Calculated properties

pristine molybdenum (110) substrate, surface Mo atom (bonded to 10 Mo, and to O of the adsorbate; level with the adsorbate-free surface's top heavy atom; one of 2 alike) beside reacted N2O (split into N2 (on Mo) and O (on Mo)), areal coverage of 0.89 per square nanometer / r2SCAN+rVV10 (remark: other products may be lower) / shortest Mo–Mo bond length 2.61 Å / largest bonded Mo–Mo distance 3.16 Å / bond length between surface Mo and adsorbate O 2.01 Å